We ran HSE06 on Cd4SnSe5 [I-4] and found that its density is 5.202 g/cm³, its mean nearest-neighbour (NN) spacing is 2.692 angstrom, its cell length a is 9.890 angstrom, its lattice constant c is 6.286 angstrom and its mean Sn-site bond distance (CN = 4) is 2.895 angstrom.